Crystal  Space group  System  Theory  Formation energy per atom [eV atom⁻¹]
trirutile-type magnesium ditantalate  -  -  r2SCAN meta-GGA  -3.13
Ag3Te2  P4/nmm  -  r2SCAN meta-GGA  -0.03
LiInF4  Pbcn  -  r2SCAN+rVV10  -2.98
LaTiRh  P4/nmm  -  r2SCAN meta-GGA  -0.58
ThP2  Fm-3m  -  r2SCAN+rVV10  -0.64
Os3IrB4  Amm2  -  r2SCAN meta-GGA  -0.25
Zr(HPO3)2 (zirconium phosphite)  P-3  -  r2SCAN+rVV10  -2.33
InBr2F  C2/m  -  r2SCAN+rVV10  -1.56
perovskite caesium calcium fluoride  -  -  r2SCAN+rVV10  -3.79
Zr3TlH5  P4/nmm  nonmagnetic calculation  r2SCAN+rVV10  -0.52
BaNiSn3  I4mm  -  DFT (PBE)  -0.48
Sr3Rh8B6  Fmmm  -  r2SCAN meta-GGA  -0.63
Mg2Pt2SnSi  Pmc21  -  r2SCAN meta-GGA  -0.68
Ba2ThZrO6  Fm-3m  -  r2SCAN meta-GGA  -3.57
Pb5Sn4Te10  R-3m  -  r2SCAN meta-GGA  -0.35
CaPb2  I41/amd  -  r2SCAN meta-GGA  -0.46